Within r²SCAN, an interfacial Si dangling bond (O₂Si back-bonds) at the Si(110)/SiO2 interface (1.4 Å into the amorphous SiO2 from interface 1, total charge 0, reaction: Si-H + NH3 → Si-NH2 + H2) (remark: one path at one site in one model; an end point may not be fully relaxed; more than one step, with one saddle converged; the path dips below its start; only H's modes are counted; not checked against measurements) is found to have a zero-point correction to the forward barrier (with hydrogen) of -0.188 eV, a zero-point correction to the forward barrier (with deuterium) of -0.133 eV, a zero-point correction to the reverse barrier (with hydrogen) of 0.043 eV, a zero-point correction to the reverse barrier (with deuterium) of 0.030 eV, a zero-point correction to the reaction energy (with hydrogen) of -0.231 eV and a zero-point correction to the reaction energy (with deuterium) of -0.163 eV. Within r²SCAN, a Si dangling bond (backed by three C) near the interface of SiO2 on 4H-SiC(11-20) (0.8 Å into the 4H-SiC from interface 1, total charge 0, reaction: Si-H + HF → Si-F + H2) (remark: one path at one site in one model; only H's modes are counted; not checked against measurements) is found to have a zero-point correction to the forward barrier (with hydrogen) of -0.129 eV, a zero-point correction to the forward barrier (with deuterium) of -0.091 eV, a zero-point correction to the reverse barrier (with hydrogen) of -0.090 eV, a zero-point correction to the reverse barrier (with deuterium) of -0.064 eV, a zero-point correction to the reaction energy (with hydrogen) of -0.039 eV and a zero-point correction to the reaction energy (with deuterium) of -0.028 eV. a Si dangling bond backed by two Si and one Ge near the interface of the HfO2/SiO2 stack on Si0.75Ge0.25(001) strained to Si (0.4 Å into the Si0.75Ge0.25 from interface 1, the upper (001) face of Si0.75Ge0.25 against SiO2, total charge 0, reaction: Si• + NH3 → Si-NH2 + H) was studied in r²SCAN (remark: one path at one site in one model; the bonds that change differ from those named; the released atom ends up bonded, not free; only H's modes are counted; not checked against measurements), where its zero-point correction to the forward barrier (with hydrogen) equals -0.266 eV, its zero-point correction to the forward barrier (with deuterium) equals -0.188 eV, its zero-point correction to the reverse barrier (with hydrogen) equals -0.105 eV, its zero-point correction to the reverse barrier (with deuterium) equals -0.074 eV, its zero-point correction to the reaction energy (with hydrogen) equals -0.161 eV and its zero-point correction to the reaction energy (with deuterium) equals -0.114 eV. Within r²SCAN, a Ge dangling bond (backed by two Ge and one O) near the interface of HfO2 on Ge(001) (0.4 Å into the Ge from interface 2, the lower (001) face of Ge against HfO2, total charge 0, reaction: Ge• + H2O → Ge-OH + H) (remark: one path at one site in one model; the start was held apart, and is no minimum; the released atom ends up bonded, not free; may include a change elsewhere in the stack; more than one step, with one saddle converged; the path dips below its start; only H's modes are counted; not checked against measurements) is found to have a zero-point correction to the forward barrier (with hydrogen) of -0.191 eV, a zero-point correction to the forward barrier (with deuterium) of -0.135 eV, a zero-point correction to the reverse barrier (with hydrogen) of -0.079 eV, a zero-point correction to the reverse barrier (with deuterium) of -0.056 eV, a zero-point correction to the reaction energy (with hydrogen) of -0.112 eV and a zero-point correction to the reaction energy (with deuterium) of -0.079 eV. a regular N atom near the interface of Si3N4 on Si(001) (2.0 Å into the amorphous Si3N4 from interface 2, total charge +1, reaction: H in a bond of the channel → H on the interface's N) was studied in r²SCAN (remark: one path at one site in one model; only H's modes are counted; not checked against measurements), where its zero-point correction to the forward barrier (with hydrogen) equals -0.054 eV, its zero-point correction to the forward barrier (with deuterium) equals -0.038 eV, its zero-point correction to the reverse barrier (with hydrogen) equals -0.161 eV, its zero-point correction to the reverse barrier (with deuterium) equals -0.114 eV, its zero-point correction to the reaction energy (with hydrogen) equals 0.107 eV and its zero-point correction to the reaction energy (with deuterium) equals 0.076 eV. Within r²SCAN, an As dangling bond (backed by two Ga and one In) near the interface of Al2O3 on In0.5Ga0.5As(110) (1.0 Å into the In0.5Ga0.5As from interface 1, the upper (110) face of In0.5Ga0.5As against Al2O3, total charge 0, reaction: As• + NH3 → As-NH2 + H) (remark: one path at one site in one model; the released atom ends up bonded, not free; an end point may not be fully relaxed; more than one step, with one saddle converged; the path dips below its start; only H's modes are counted; not checked against measurements) is found to have a zero-point correction to the forward barrier (with hydrogen) of -0.228 eV, a zero-point correction to the forward barrier (with deuterium) of -0.161 eV, a zero-point correction to the reverse barrier (with hydrogen) of -0.122 eV, a zero-point correction to the reverse barrier (with deuterium) of -0.086 eV, a zero-point correction to the reaction energy (with hydrogen) of -0.106 eV and a zero-point correction to the reaction energy (with deuterium) of -0.075 eV. a Si3≡Si• dangling bond near the HfO2/Si(001) interface (0.6 Å into the Si from interface 1, the upper (001) face of Si against HfO2, total charge 0, reaction: Si• + HCl → Si-Cl + H) was studied in r²SCAN (remark: one path at one site in one model; the bonds that change differ from those named; the released atom ends up bonded, not free; more than one step, with one saddle converged; only H's modes are counted; not checked against measurements), where its zero-point correction to the forward barrier (with hydrogen) equals -0.043 eV, its zero-point correction to the forward barrier (with deuterium) equals -0.030 eV, its zero-point correction to the reverse barrier (with hydrogen) equals -0.123 eV, its zero-point correction to the reverse barrier (with deuterium) equals -0.087 eV, its zero-point correction to the reaction energy (with hydrogen) equals 0.080 eV and its zero-point correction to the reaction energy (with deuterium) equals 0.057 eV. Within r²SCAN, a Si dangling bond (backed by two Si and one Ge, a centre of the Pb family) near the interface of SiO2/Si0.75Ge0.25(001) interface with the Si0.75Ge0.25 strained to Si (0.9 Å into the Si0.75Ge0.25 from interface 1, total charge +1, reaction: Si-H → bare Si + H on a nearby anion) (remark: one path at one site in one model; only H's modes are counted; the same calculation in HSE06 missed its lab check) is found to have a zero-point correction to the forward barrier (with hydrogen) of -0.071 eV, a zero-point correction to the forward barrier (with deuterium) of -0.050 eV, a zero-point correction to the reverse barrier (with hydrogen) of -0.171 eV, a zero-point correction to the reverse barrier (with deuterium) of -0.121 eV, a zero-point correction to the reaction energy (with hydrogen) of 0.100 eV and a zero-point correction to the reaction energy (with deuterium) of 0.070 eV. the reaction Ni(Me-amd)2* → Ni(Me-amd)* + Me-amd* on Al/Ni-terminated NiAl(110) precovered with 4.9 CN per nm² (1.64 nm² cell, Me-amd: N,N'-dimethylacetamidinate) was studied in rev-vdW-DF2 (remark: the saddle has no imaginary mode on a rigid slab; the barrier may be too low, as DFT didn't follow the whole path), where its zero-point correction to the forward barrier equals -0.02 eV. Within r²SCAN, an N vacancy near the heterointerface of Al0.25Ga0.75N grown pseudomorphically on GaN(0001) (4.2 Å into the GaN from interface 1, the Ga face, (0001), of GaN against Al0.25Ga0.75N, total charge +1, reaction: the N vacancy + H2 → 2 H on its cations) (remark: one path at one site in one model; only H's modes are counted; not checked against measurements) is found to have a zero-point correction to the forward barrier (with hydrogen) of -0.096 eV, a zero-point correction to the forward barrier (with deuterium) of -0.068 eV, a zero-point correction to the reverse barrier (with hydrogen) of -0.032 eV, a zero-point correction to the reverse barrier (with deuterium) of -0.023 eV, a zero-point correction to the reaction energy (with hydrogen) of -0.064 eV and a zero-point correction to the reaction energy (with deuterium) of -0.045 eV. Within r²SCAN, an intact Si-O bond near the Si4O5N2/Si interface on the (001) face (1.3 Å into the Si from interface 2, total charge 0, reaction: Si-O + H2 → Si-H + H-O) (remark: one path at one site in one model; only H's modes are counted; not checked against measurements) is found to have a zero-point correction to the forward barrier (with hydrogen) of -0.044 eV, a zero-point correction to the forward barrier (with deuterium) of -0.031 eV, a zero-point correction to the reverse barrier (with hydrogen) of -0.152 eV, a zero-point correction to the reverse barrier (with deuterium) of -0.107 eV, a zero-point correction to the reaction energy (with hydrogen) of 0.108 eV and a zero-point correction to the reaction energy (with deuterium) of 0.077 eV. GeO2/Ge(001) interface with a nearby oxygen vacancy (5.1 Å into the amorphous GeO2 from interface 2, total charge +1, reaction: among the atoms of Ge-H-Ge, a step that breaks Ge-H and forms O-H) was studied in r²SCAN (remark: one path at one site in one model; a more direct path may be much lower; more than one step, with one saddle converged; only H's modes are counted; not checked against measurements), where its zero-point correction to the forward barrier (with hydrogen) equals -0.069 eV, its zero-point correction to the forward barrier (with deuterium) equals -0.049 eV, its zero-point correction to the reverse barrier (with hydrogen) equals -0.149 eV, its zero-point correction to the reverse barrier (with deuterium) equals -0.105 eV, its zero-point correction to the reaction energy (with hydrogen) equals 0.080 eV and its zero-point correction to the reaction energy (with deuterium) equals 0.057 eV. Within r²SCAN, an N dangling bond (backed by two Si) near the interface of SiO2 on Si3N4 (2.8 Å into the amorphous Si3N4 from interface 2, total charge 0, reaction: N-H → bare N + H on a nearby anion) (remark: one path at one site in one model; only H's modes are counted; not checked against measurements) is found to have a zero-point correction to the forward barrier (with hydrogen) of -0.141 eV, a zero-point correction to the forward barrier (with deuterium) of -0.100 eV, a zero-point correction to the reverse barrier (with hydrogen) of -0.126 eV, a zero-point correction to the reverse barrier (with deuterium) of -0.089 eV, a zero-point correction to the reaction energy (with hydrogen) of -0.014 eV and a zero-point correction to the reaction energy (with deuterium) of -0.010 eV. Within r²SCAN, Al2O3/Si(001) interface with a nearby oxygen vacancy (6.7 Å into the amorphous Al2O3 from interface 1, the upper (001) face of Si against Al2O3, total charge +1, reaction: H in the O vacancy → the vacancy + H on a nearby anion) (remark: one path at one site in one model; only H's modes are counted; not checked against measurements) is found to have a zero-point correction to the forward barrier (with hydrogen) of -0.090 eV, a zero-point correction to the forward barrier (with deuterium) of -0.064 eV, a zero-point correction to the reverse barrier (with hydrogen) of -0.142 eV, a zero-point correction to the reverse barrier (with deuterium) of -0.101 eV, a zero-point correction to the reaction energy (with hydrogen) of 0.053 eV and a zero-point correction to the reaction energy (with deuterium) of 0.037 eV. Within r²SCAN+rVV10, an O vacancy near the interface of amorphous HfO2 on monolayer MoS2 (6.1 Å into the amorphous HfO2 from interface 1, total charge 0, reaction: the O vacancy + H2 → 2 H on its cations) (remark: one path at one site in one model; may include a change elsewhere in the stack; only H's modes are counted; not checked against measurements) is found to have a zero-point correction to the forward barrier (with hydrogen) of -0.131 eV, a zero-point correction to the forward barrier (with deuterium) of -0.093 eV, a zero-point correction to the reverse barrier (with hydrogen) of -0.078 eV, a zero-point correction to the reverse barrier (with deuterium) of -0.055 eV, a zero-point correction to the reaction energy (with hydrogen) of -0.053 eV and a zero-point correction to the reaction energy (with deuterium) of -0.038 eV. Within r²SCAN, a Si dangling bond (backed by two Si and one O) near the interface of HfO2/SiO2 on Si(001) (model 2) (0.5 Å into the Si from interface 1, the upper (001) face of Si against SiO2, total charge 0, reaction: Si• + HF → Si-F + H) (remark: one path at one site in one model; the released atom ends up bonded, not free; the reactants have a lower arrangement; only H's modes are counted, with one too many at the saddle; not checked against measurements) is found to have a zero-point correction to the forward barrier (with hydrogen) of -0.117 eV, a zero-point correction to the forward barrier (with deuterium) of -0.083 eV, a zero-point correction to the reverse barrier (with hydrogen) of -0.044 eV, a zero-point correction to the reverse barrier (with deuterium) of -0.031 eV, a zero-point correction to the reaction energy (with hydrogen) of -0.073 eV and a zero-point correction to the reaction energy (with deuterium) of -0.052 eV. Si dangling-bond defect backed by Ge, O and Si, one each, near the interface of HfO2/SiO2 on Si0.5Ge0.5(001) strained to Si (0.4 Å into the Si0.5Ge0.5 from interface 4, the lower (001) face of Si0.5Ge0.5 against SiO2, total charge +1, reaction: Si-H → bare Si + H in a nearby bond) was studied in r²SCAN (remark: one path at one site in one model; only H's modes are counted; the same calculation in HSE06 missed its lab check), where its zero-point correction to the forward barrier (with hydrogen) equals -0.068 eV, its zero-point correction to the forward barrier (with deuterium) equals -0.048 eV, its zero-point correction to the reverse barrier (with hydrogen) equals -0.047 eV, its zero-point correction to the reverse barrier (with deuterium) equals -0.033 eV, its zero-point correction to the reaction energy (with hydrogen) equals -0.021 eV and its zero-point correction to the reaction energy (with deuterium) equals -0.015 eV. Within r²SCAN, a dangling bond of As3≡Ga• type near the GaAs(110)/HfO2 interface (1.0 Å into the GaAs from interface 2, the lower (110) face of GaAs against HfO2, total charge 0, reaction: Ga• + HCl → Ga-Cl + H) (remark: one path at one site in one model; the released atom ends up bonded, not free; only H's modes are counted; not checked against measurements) is found to have a zero-point correction to the forward barrier (with hydrogen) of -0.129 eV, a zero-point correction to the forward barrier (with deuterium) of -0.092 eV, a zero-point correction to the reverse barrier (with hydrogen) of -0.081 eV, a zero-point correction to the reverse barrier (with deuterium) of -0.057 eV, a zero-point correction to the reaction energy (with hydrogen) of -0.049 eV and a zero-point correction to the reaction energy (with deuterium) of -0.034 eV. an O vacancy near the interface of amorphous La2O3 on amorphous SiO2 (5.9 Å into the amorphous SiO2 from interface 1, total charge 0, reaction: Si-Si + H2 → Si-H + H-Si) was studied in r²SCAN (remark: one path at one site in one model; only H's modes are counted; not checked against measurements), where its zero-point correction to the forward barrier (with hydrogen) equals 0.066 eV, its zero-point correction to the forward barrier (with deuterium) equals 0.047 eV, its zero-point correction to the reverse barrier (with hydrogen) equals -0.105 eV, its zero-point correction to the reverse barrier (with deuterium) equals -0.075 eV, its zero-point correction to the reaction energy (with hydrogen) equals 0.171 eV and its zero-point correction to the reaction energy (with deuterium) equals 0.121 eV. Within r²SCAN, a regular Hf-O bond near the interface of orthorhombic Hf0.5Zr0.5O2(100) on amorphous SiO2 (0.2 Å into the orthorhombic Hf0.5Zr0.5O2 from interface 1, total charge 0, reaction: among the atoms of Hf-O + HF, a step that breaks Zr-O, Hf-O, Hf-O, Hf-O, Si-O and F-H and forms Zr-O, Hf-O, Hf-O, Si-F and O-H) (remark: one path at one site in one model; a more direct path may be much lower; an end point may not be fully relaxed; the path dips below its end; only H's modes are counted, with one too many at the saddle; not checked against measurements) is found to have a zero-point correction to the forward barrier (with hydrogen) of -0.072 eV, a zero-point correction to the forward barrier (with deuterium) of -0.051 eV, a zero-point correction to the reverse barrier (with hydrogen) of -0.083 eV, a zero-point correction to the reverse barrier (with deuterium) of -0.058 eV, a zero-point correction to the reaction energy (with hydrogen) of 0.010 eV and a zero-point correction to the reaction energy (with deuterium) of 0.007 eV. Within rev-vdW-DF2, Ru(C2H5)Cp(CO)2* → Ru(C2H4)Cp(CO)2* + H* on Ru(0001) with 7.5 co-adsorbed NH per nm² (slab area 1.59 × 10⁻¹⁴ cm² per cell) (remark: the layer has a lower arrangement that the search missed) is found to have a zero-point correction to the forward barrier of -0.13 eV. Within r²SCAN+rVV10, a non-bridging O bonded to one Al near the a-Al2O3/1L MoS2 interface (0.9 Å into the amorphous Al2O3 from interface 2, total charge 0, reaction: O-H + H′2 → O-H′ + HH′) (remark: one path at one site in one model; only H's modes are counted; not checked against measurements) is found to have a zero-point correction to the forward barrier (with hydrogen) of 0.106 eV, a zero-point correction to the forward barrier (with deuterium) of 0.075 eV, a zero-point correction to the reverse barrier (with hydrogen) of 0.102 eV, a zero-point correction to the reverse barrier (with deuterium) of 0.072 eV, a zero-point correction to the reaction energy (with hydrogen) of 0.003 eV and a zero-point correction to the reaction energy (with deuterium) of 0.002 eV. an O vacancy near the interface of amorphous Al2O3 on SnO(001) (2.7 Å into the amorphous Al2O3 from interface 1, total charge +1, reaction: H in the O vacancy → the vacancy + H on a nearby anion) was studied in r²SCAN+rVV10 (remark: one path at one site in one model; the end is hardly a minimum; the products have a lower arrangement; only H's modes are counted; not checked against measurements), where its zero-point correction to the forward barrier (with hydrogen) equals -0.055 eV, its zero-point correction to the forward barrier (with deuterium) equals -0.039 eV, its zero-point correction to the reverse barrier (with hydrogen) equals -0.112 eV, its zero-point correction to the reverse barrier (with deuterium) equals -0.079 eV, its zero-point correction to the reaction energy (with hydrogen) equals 0.056 eV and its zero-point correction to the reaction energy (with deuterium) equals 0.040 eV.